Computed values

Co on Si's site in 3C-SiC (space group F-43m) (net spin 0 μB at charge +1 and 1 μB at charge 0) was studied in DD-r2SCAN + one-dimensional multiphonon theory with HSE06 coupling (remark: a lower electronic state was found; from an extrapolated curve; other routes probably dominate; such values missed their lab check badly, and real capture can be far faster), where its direct non-radiative multiphonon capture cross-section for electrons at 300 K, defect initially in charge state +1 equals 1e-18 cm².
Within HISS + one-dimensional multiphonon theory with HSE06 coupling, Hg_Mg in magnesium oxide (space group Fm3̄m) (N↑ − N↓ equivalent to 2 μB at q = +2 and 1 μB at q = +1) (remark: other routes probably dominate; depends on where the coupling is taken; such values missed their lab check badly, and real capture can be far faster) is found to have a direct non-radiative multiphonon capture cross-section for holes at 300 K, defect initially in charge state +1 of 2.9e-21 cm².
Within DD-r2SCAN + one-dimensional multiphonon theory with HSE06 coupling, Hf on Al's site next to a vacancy of N in wurtzite AlN (space group P63mc) (net spin 1 μB at charge -1 and 0 μB at charge -2) (remark: other routes probably dominate; such values missed their lab check badly, and real capture can be far faster) is found to have a direct non-radiative multiphonon capture cross-section for electrons at 300 K, defect initially in charge state -1 of 6.7e-22 cm².
Ca_Ga–V_O in β-gallium oxide (space group C2/m) (Ga site: 4-fold O coordination, mean distance 1.84 Å, O site: 3-fold Ga coordination, mean distance 1.91 Å, net moment 1 μB (q = +2) and 0 μB (q = +1), metastable geometry for q = +1) was studied in DD-r2SCAN + one-dimensional multiphonon theory with HSE06 coupling (remark: the host also self-traps holes; the repulsion is overstated; such values missed their lab check badly, and real capture can be far faster), where its direct non-radiative multiphonon capture cross-section for holes at 300 K, defect initially in charge state +1 equals 1.9e-19 cm².
Within DD-r2SCAN + one-dimensional multiphonon theory with HSE06 coupling, Mn_Ga–V_N in wurtzite gallium nitride (space group P6₃mc) (M_tot = 4 μ_B at q = +1, M_tot = 5 μ_B at q = 0, metastable state at q = +1) (remark: from an extrapolated curve; such values missed their lab check badly, and real capture can be far faster) is found to have a direct non-radiative multiphonon capture cross-section for holes at 300 K, defect initially in charge state 0 of 1.3e-17 cm².
Within DD-r2SCAN + one-dimensional multiphonon theory with HSE06 coupling, N_O–Ta_Hf in baddeleyite-type hafnium oxide (O sublattice position coordinated by 3 Hf atoms, mean separation 2.08 Å, total spin magnetization 1 μB (charge state +3), 0 μB (charge state +2), metastable state of the +3 defect) (remark: one charge is never the lowest (negative U); the pair isn't bound at some charges; the host also self-traps holes; the repulsion is overstated; such values missed their lab check badly, and real capture can be far faster) is found to have a direct non-radiative multiphonon capture cross-section for holes at 300 K, defect initially in charge state +2 of 1.7e-20 cm².
Within r2SCAN + one-dimensional multiphonon theory with HSE06 coupling, a vacancy of As next to interstitial H in zinc-blende GaAs (space group F-43m) (net spin 0 μB at charge 0 and 1 μB at charge -1, in a metastable form at charge 0 and -1) (remark: one charge is never the lowest (negative U); the carrier changes its orbital on the way; such values missed their lab check badly, and real capture can be far faster) is found to have a direct non-radiative multiphonon capture cross-section for electrons at 300 K, defect initially in charge state 0 of 5.8e-17 cm².
Cu on Al's site in alpha-Al2O3 (space group R-3c) (net spin 1 μB at charge +1 and 2 μB at charge 0) was studied in HSE06 + one-dimensional multiphonon theory (remark: other routes probably dominate; such values missed their lab check badly, and real capture can be far faster), where its direct non-radiative multiphonon capture cross-section for holes at 300 K, defect initially in charge state 0 equals 6.8e-20 cm², its direct non-radiative multiphonon capture cross-section for holes at 150 K, defect initially in charge state 0 equals 8.7e-20 cm², its direct non-radiative multiphonon capture cross-section for holes at 450 K, defect initially in charge state 0 equals 6.6e-20 cm², its hole trapping coefficient at 300 K via direct multiphonon emission, trap charge state 0 prior to capture equals 5.4e-13 cm³/s and its activation energy of the hole capture cross section near 300 K for charge state 0 equals 0.00 eV.